Task: estimate the HSE result for Zr5Ta3C4 (No. 8).
Answer: atomic volume 15.7 Å³ per atom

Task: estimate the evGW0@r2SCAN result for LiCl2 (P-1).
Answer: theoretical widest DOS gap near the Fermi level EF 6.372 eV and theoretical energy gap between occupied and unoccupied states 6.372 eV